Computed values

crystal & symmetry & theory & result \\
\hline
rhombohedral MgGaF3 & No. 160 & r2SCAN meta-GGA & density ρ 3.89 g cm⁻³; atomisation energy per atom 4.32 eV atom⁻¹ \\
chalcopyrite AgAlTe2 & - & r2SCAN+rVV10 & ΔHf -0.40 eV atom⁻¹ \\
CsTl2F3 & P21/m & r2SCAN+rVV10 & ΔHf -2.21 eV atom⁻¹ \\
monoclinic Be3ZnPo2Te2 & No. 6 & r2SCAN+rVV10 & ΔHf -0.30 eV atom⁻¹ \\